First-principles data

At the r2SCAN+rVV10 level, a surface O atom (bonded to Si, and to Si of the adsorbate; 0.5 Å below the adsorbate-free surface's top heavy atom) beside reacted SiH3(NiPr2) (split into C6H16NSi (on O) and H (on Si)) on a-SiO$_2$ with OH coverage of 4.1 nm⁻² (coverage 0.69 per nm²) (remark: one small patch, and a learned potential made the glass; the surface is metastable, as it has a lower form; other products may be lower) shows an O–Si bond length of 1.63 Å and an oxygen–silicon bond distance to the adsorbate of 1.65 Å.